DFT results

ordered Hf0.5Zr0.5GeO4 (Pm, no. 6); GGA-PBEsol; avg. distance from Hf to its 5 NNs 1.999 Å; avg. distance from Zr to its 5 NNs 2.019 Å
ordered Hf1.5Zr0.5Ga (Fmm2, no. 42); r²SCAN; avg. distance from Hf to its 5 NNs 2.867 Å
ordered PbZr0.5Hf0.25Ti0.25O3 (Amm2, no. 38); GGA-PBEsol; avg. distance from Hf to its 5 NNs 2.052 Å